Relaxed structures from a DFT study of an ordered monolayer of the phosphonic acid C12H27O3P (R-PO(OH)2 → RPO3H* + ½ H2, R = dodecyl) on bare Cu(110)

They can include metastable forms, forms that only their symmetry keeps from distorting, and reference structures, such as a clean host or a free molecule. Many lattices were held, and may come from another functional. Learned potentials proposed many of the starting structures, and made any amorphous part.

A slab (24 C, 42 Cu, 52 H, 6 O and 2 P atoms), relaxed in rev-vdW-DF2 with the first 14 atoms held:
126
Lattice="-7.5525 3.5603 0 -2.5175 -7.1206 0 0 0 42" pbc="T T F"
Cu -3.776 -5.34 1
Cu -8.811 -1.78 1
Cu -6.294 -1.78 1
Cu -3.776 -1.78 1
Cu -1.259 -1.78 1
Cu -6.294 1.78 1
Cu -3.776 1.78 1
Cu -7.552 -3.56 2.259
Cu -5.035 -3.56 2.259
Cu -2.517 -3.56 2.259
Cu -7.552 0 2.259
Cu -5.035 0 2.259
Cu -2.517 0 2.259
Cu 0 0 2.259
Cu -3.768 -5.344 3.543
Cu -6.305 -1.77 3.54
Cu -3.77 -1.781 3.54
Cu -3.778 1.776 3.528
Cu -8.813 -1.773 3.558
Cu -1.253 -1.788 3.557
Cu -6.295 1.779 3.552
Cu -5.032 -3.552 4.781
Cu -5.037 -0.005 4.824
Cu -2.503 -0.018 4.831
Cu -7.546 3.548 4.841
Cu -7.555 -3.555 4.85
Cu -2.509 -3.557 4.872
Cu -7.565 0.014 4.877
Cu -3.76 1.768 6.032
Cu -3.767 -5.351 6.109
Cu -8.803 -1.785 6.137
Cu -3.762 -1.768 6.113
Cu -6.297 -1.747 6.12
Cu -6.307 1.755 6.146
Cu -1.265 -1.782 6.207
Cu -5.046 -3.534 7.219
Cu -7.503 -3.613 7.339
Cu -5.032 -0.016 7.342
Cu -10.048 -3.551 7.356
Cu -2.593 -3.566 7.41
Cu -7.56 -0.011 7.443
Cu -2.484 0.028 7.378
O -3.801 0.531 8.863
O -7.086 -4.14 9.263
O -7.768 -0.509 9.343
O -2.81 -4.048 9.386
H -8.324 -3.188 9.726
O -9.186 -2.657 9.733
H -4.24 -4.683 9.91
P -3.912 1.716 9.854
P -9.049 -1.068 9.953
O -5.008 -5.074 10.453
H -5.199 -0.94 10.771
H -5.91 1.347 11.088
C -4.844 1.129 11.282
H -3.588 -0.653 11.436
C -4.653 -0.375 11.547
C -8.971 -0.752 11.735
H -1.495 -3.211 11.812
H -3.456 -4.992 12.12
H -9.479 -3.476 12.087
H -7.95 -1.021 12.06
H -4.529 1.737 12.147
H -6.112 -2.646 12.431
C -2.473 -5.004 12.615
H -4.387 -2.803 12.743
C -5.14 -0.781 12.94
C -9.665 -2.879 12.999
C -5.301 -2.293 13.1
H -6.106 -0.287 13.16
H -1.616 -0.055 13.228
H -7.583 1.542 13.436
H -2.591 -4.412 13.541
H -8.714 -2.874 13.571
H -4.432 -0.399 13.701
C -0.686 0.005 13.829
H -5.209 -4.819 14.204
H -6.92 -4.375 14.16
C -7.847 2.169 14.31
C -5.595 -2.711 14.543
H -2.291 -2.208 14.498
H -3.446 -6.485 14.707
C -5.971 -4.185 14.699
H -8.185 -0.532 14.817
H -6.923 2.241 14.919
H -6.412 -2.085 14.951
C -1.384 -2.089 15.124
H -4.71 -2.487 15.171
C -8.502 0.109 15.663
H -2.939 -4.288 15.844
H -3.351 0.384 15.792
H -5.036 0.912 15.809
H -1.684 -1.439 15.97
H -8.833 -2.609 16.083
C -6.128 -4.618 16.158
H -7.6 0.237 16.295
C -4.062 1.051 16.319
C -2.028 -4.178 16.466
H -5.169 -4.468 16.688
H -6.854 -3.951 16.661
C -9.133 -1.994 16.955
H -3.561 -6.409 17.138
H -2.326 -3.557 17.333
H -6.918 2.404 17.321
H -3.971 -1.522 17.398
H -5.643 -0.959 17.395
H -8.222 -1.882 17.575
C -2.647 -6.306 17.754
C -4.19 0.601 17.776
C -4.674 -0.842 17.92
C -7.221 2.989 18.209
H -3.213 0.715 18.284
H -4.887 1.274 18.308
H -1.651 -1.464 18.398
H -2.939 -5.704 18.637
H -8.828 -4.023 18.827
H -4.578 -3.433 19.019
H -6.27 -2.895 19.008
C -0.731 -1.341 18.993
H -7.931 1.213 19.275
C -4.83 -1.294 19.372
C -5.294 -2.745 19.5
H -3.867 -1.164 19.899
H -1.005 -0.809 19.918
H -5.548 -0.626 19.884
H -5.397 -3.051 20.553

A slab (24 C, 42 Cu, 52 H, 6 O and 2 P atoms), relaxed in rev-vdW-DF2 with the first 14 atoms held:
126
Lattice="-7.5525 3.5603 0 -2.5175 -7.1206 0 0 0 42" pbc="T T F"
Cu -3.776 -5.34 1
Cu -8.811 -1.78 1
Cu -6.294 -1.78 1
Cu -3.776 -1.78 1
Cu -1.259 -1.78 1
Cu -6.294 1.78 1
Cu -3.776 1.78 1
Cu -7.552 -3.56 2.259
Cu -5.035 -3.56 2.259
Cu -2.517 -3.56 2.259
Cu -7.552 0 2.259
Cu -5.035 0 2.259
Cu -2.517 0 2.259
Cu 0 0 2.259
Cu -6.29 -5.341 3.539
Cu -8.814 -1.781 3.546
Cu -3.77 -1.785 3.547
Cu -1.256 -1.783 3.539
Cu -6.293 1.782 3.532
Cu -3.778 -5.331 3.551
Cu -6.284 -1.784 3.554
Cu -2.531 -7.101 4.842
Cu -7.542 -3.555 4.82
Cu -7.552 -0.024 4.817
Cu -5.031 -0.006 4.847
Cu -2.512 -0.001 4.828
Cu -2.509 -3.569 4.866
Cu -5.014 -3.546 4.86
Cu -6.33 1.799 6.026
Cu -6.241 -5.297 6.075
Cu -8.788 -1.842 6.147
Cu -3.777 -1.769 6.136
Cu -1.268 -1.787 6.112
Cu -3.771 -5.32 6.163
Cu -6.28 -1.817 6.172
Cu -7.508 -0.042 7.275
Cu -2.57 0.018 7.316
Cu -5.045 0.123 7.341
Cu -7.55 -3.639 7.364
Cu -2.428 -3.621 7.37
Cu -0.062 0.021 7.374
Cu -4.99 -3.53 7.457
O -5.37 1.894 8.732
O -4.663 -2.685 9.265
O -7.706 2.926 9.308
O -2.171 -3.369 9.407
O -2.818 -0.912 9.612
H -1.806 -0.82 9.61
H -8.217 0.378 9.714
O -7.185 0.454 9.727
P -6.582 1.936 9.681
P -3.306 -2.437 9.89
H -7.203 -3.115 10.527
H -8.818 -2.603 11.046
C -7.972 -3.267 11.308
C -5.935 2.391 11.299
H -5.104 1.699 11.52
C -3.435 -2.616 11.687
H -3.488 -3.707 11.851
H -1.354 -1.978 11.85
H -4.404 -2.195 12.005
H -6.317 -1.113 12.005
H -2.938 0.056 12.073
H -6.714 2.232 12.063
C -2.274 -1.974 12.465
H -7.951 -0.782 12.564
C -7.406 -2.871 12.672
H -3.123 -6.796 12.788
C -7.051 -1.389 12.787
H -6.508 -3.485 12.888
C -2.579 -0.547 12.928
H -2.038 -2.59 13.349
H -8.14 -3.125 13.461
H -4.705 -4.981 13.57
C -1.369 0.133 13.567
H -5.353 0.71 13.626
H -3.411 -0.587 13.658
H -2.252 -4.796 14.105
H -7.023 1.074 14.068
C -6.522 -1.027 14.176
C -4.22 -5.679 14.281
H -0.9 -0.56 14.295
C -6.153 0.446 14.343
H -5.635 -1.653 14.406
C -2.993 -5.008 14.901
H -7.281 -1.301 14.934
H -3.833 -3.017 14.96
H -4.969 -5.878 15.072
H -6.973 -4.628 15.21
H -1.353 -2.834 15.475
H -2.498 -5.719 15.591
H -8.64 -4.194 15.586
C -3.324 -3.72 15.651
C -5.702 0.809 15.758
C -5.286 2.273 15.907
H -4.853 0.159 16.049
H -2.958 -1.046 16.221
C -2.106 -3.027 16.264
H -4.057 -3.94 16.451
H -6.514 0.58 16.473
H -6.104 -2.82 16.757
H -0.508 -0.805 16.79
H -1.618 -3.708 16.988
C -2.465 -1.713 16.956
H -7.75 -2.344 17.172
C -7.385 -4.473 17.329
H -2.128 0.992 17.431
C -6.926 -3.021 17.471
C -1.273 -0.981 17.571
H -6.571 -5.146 17.658
H -3.221 -1.909 17.742
H -5.711 2.46 18.022
H -2.222 -5.813 18.082
C -1.661 0.355 18.206
H -0.791 -1.628 18.33
H -5.34 -0.87 18.36
C -3.002 -6.021 18.833
C -6.469 -2.666 18.887
H -7.018 -0.555 18.852
H -2.444 0.182 18.969
H -5.586 -3.282 19.145
C -6.134 -1.184 19.057
H -3.316 -5.056 19.265
H -2.536 -6.614 19.638
H -7.26 -2.952 19.605
H -5.794 -0.958 20.08

A slab (24 C, 42 Cu, 52 H, 6 O and 2 P atoms), relaxed in rev-vdW-DF2 with the first 14 atoms held:
126
Lattice="7.5525 7.1206 0 -5.035 3.5603 0 0 0 42" pbc="T T F"
Cu -1.259 1.78 1
Cu 1.259 1.78 1
Cu -1.259 5.34 1
Cu 1.259 5.34 1
Cu 3.776 5.34 1
Cu 1.259 8.901 1
Cu 3.776 8.901 1
Cu 0 0 2.259
Cu -2.517 3.56 2.259
Cu 0 3.56 2.259
Cu 2.518 3.56 2.259
Cu 0 7.121 2.259
Cu 2.517 7.121 2.259
Cu 5.035 7.121 2.259
Cu -1.26 1.783 3.546
Cu 1.261 1.795 3.535
Cu 1.252 8.884 3.545
Cu 3.776 8.887 3.545
Cu 1.258 5.34 3.566
Cu 3.781 5.336 3.567
Cu -1.263 5.353 3.557
Cu -2.519 3.56 4.83
Cu 2.513 10.675 4.795
Cu 0.002 3.585 4.852
Cu 2.528 3.579 4.876
Cu -0.008 7.111 4.892
Cu 2.51 7.101 4.861
Cu 5.033 7.105 4.877
Cu 1.27 1.793 6.033
Cu -1.273 1.806 6.127
Cu 1.248 8.898 6.105
Cu 3.794 8.868 6.11
Cu -1.245 5.313 6.188
Cu 1.26 5.347 6.209
Cu 3.749 5.348 6.21
Cu 0.009 0.035 7.212
Cu -2.51 3.542 7.366
Cu -0.021 3.529 7.422
Cu 2.481 3.496 7.407
Cu -0.03 7.107 7.417
Cu 5.066 7.136 7.447
Cu 2.526 7.175 7.389
O 1.154 2.859 9.033
O -3.894 3.79 8.956
O -0.044 7.701 9.302
O 2.372 8.439 9.334
H 2.961 9.247 9.277
O 5.571 6.693 9.446
P 0.984 1.54 9.798
P 0.854 8.796 9.839
H -1.075 0.774 10.074
O -0.448 1.472 10.477
H -1.845 5.161 10.62
C -2.824 5.022 11.117
H -2.835 2.858 11.159
H 1.898 6.686 11.165
C 0.988 8.605 11.63
H 2.059 2.331 11.782
C -2.865 3.692 11.884
H 0.328 6.565 11.955
C 1.278 7.129 11.965
H 1.813 9.26 11.966
H 5.099 5.411 12.109
H -0.751 3.625 12.309
H -3.826 3.611 12.428
H -1.773 1.363 12.738
H 2.831 5.031 12.651
C -1.703 3.511 12.862
C 2.008 6.922 13.29
H 2.957 7.495 13.271
C -1.734 2.135 13.53
C 2.314 5.445 13.541
H -1.723 4.308 13.631
H 1.365 4.88 13.623
H 0.4 2.004 13.862
H -2.668 2.029 14.116
H -1.026 6.871 14.136
H 1.416 7.333 14.131
H 7.006 6.826 14.197
C -0.536 1.856 14.438
H 4.116 5.765 14.697
C 3.166 5.198 14.784
C -0.55 0.444 15.024
C 3.482 3.721 15.021
H 2.533 3.152 15.1
H -0.508 2.598 15.26
H -3.46 3.895 15.433
H 0.143 5.155 15.643
H 6.051 7.402 15.567
H 2.649 5.609 15.673
H 3.167 8.689 15.677
C -4.415 3.714 15.965
H 0.233 7.616 16.196
C -0.712 7.041 16.274
C -0.388 5.568 16.522
C 3.128 9.409 16.519
H -1.334 4.995 16.601
H 0.601 0.875 16.805
H -2.312 2.192 16.973
H 2.164 9.222 17.031
H 1.284 3.437 17.159
H 3.791 3.892 17.154
H 4.29 6.973 17.183
C 4.277 9.119 17.485
H 1.402 5.9 17.694
C 0.452 5.337 17.779
C 0.758 3.861 18.037
C 4.272 7.689 18.028
H -0.194 3.3 18.122
H -3.318 2.711 18.331
H 6.392 7.573 18.422
H 3.32 7.504 18.563
H 5.449 5.225 18.688
H -2.591 5.266 18.677
H -0.075 5.761 18.656
C 5.445 7.391 18.964
H 2.545 4.186 19.21
C 1.597 3.621 19.292
C 1.897 2.141 19.53
C 5.429 5.962 19.508
H 0.964 1.565 19.653
H 5.432 8.11 19.805
H 4.518 5.774 20.099
H 1.068 4.04 20.168
H 1.262 9.323 20.157
H -2.528 5.547 20.434
